Calculated properties

Tc3N (P-3m1) (spin-orbit: if heavy) was studied in anisotropic Eliashberg theory in r2SCAN, where its superconducting temperature by anisotropic Eliashberg theory in r2SCAN, with any correction for spin-orbit coupling equals 7.3 K.

Within r²SCAN, Y4GeSi3O14 (Pm) (temperature: 300) is found to have a lattice thermal conductivity in its best direction at 300 K by the Boltzmann equation in r2SCAN of 7.05 W/(m K), a mean lattice thermal conductivity with one isotope of each element at 300 K by the Boltzmann equation in r2SCAN of 6.58 W/(m K), a share of the heat-carrying phonons' scattering that is by four-phonon collisions at 300 K by the Boltzmann equation in r2SCAN of 3.5 %, a free path beyond which half of the heat is carried at 300 K by the Boltzmann equation in r2SCAN of 66.5 nm, a lattice thermal conductivity along a at 300 K by the Boltzmann equation in r2SCAN of 6.81 W/(m K) and a lattice thermal conductivity along b at 300 K by the Boltzmann equation in r2SCAN of 6.28 W/(m K).

Within r²SCAN, LaNiGa2 (Cmcm) is found to have a phonon-limited resistivity at 300 K of 28.8 μΩ cm.

Within AMSET without the carriers' screening of phonons (r2SCAN's bands fitted to HSE06's, with spin-orbit coupling), BaAc2ZnTe5 (I4/mcm) (temperature: 900, bands: hse06, carriers: electrons, doping: 19) is found to have a mobility of electrons at 900 K by AMSET of 6 cm²/(V s), a mobility of electrons at 900 K by AMSET along the second-best axis of 9 cm²/(V s), a share of polar phonons in the pure crystal's scattering of electrons at 900 K of 98 %, a rate at which polar phonons scatter electrons in the pure crystal at 900 K of 500.5 per ps, a mobility with 10¹⁹ electrons per cm³ at 900 K by AMSET of 6 cm²/(V s) and a conductivity with 10¹⁹ electrons per cm³ at 900 K by AMSET of 10 S/cm.